Hf3Sn2S2Se8 (P-3m1), Sb substituting for Sn, 1 in 6 / r2SCAN (remark: doubtful: it includes the strain energy of another functional's geometry) / substitution energy 0.95 eV
CrNi6Sb (P4/mmm, tetragonal), Mn on the Ni site (Mn_Ni) (next to 2 Cr, 8 Ni and 2 Sb), 1 in 24 / MACE-MPA-0 (machine-learned potential) / substitution energy 0.04 eV
MgRh2 (Fd-3m, cubic), Ba on the Mg site (Ba_Mg), 1 in 8 / optB88-vdW (remark: doubtful: it includes the strain energy of another functional's geometry) / substitution energy 0.89 eV
CdSnZnO3 (P2_1/m, monoclinic), Ga on the Zn site (Ga_Zn), 1 in 4 / MACE-MPA-0+D3(BJ) (machine-learned potential) / substitution energy -0.90 eV